Computed values

β-HgB$_4$O$_7$, (110) surface plane | r²SCAN | E$_{surf}$ 0.85 J/m²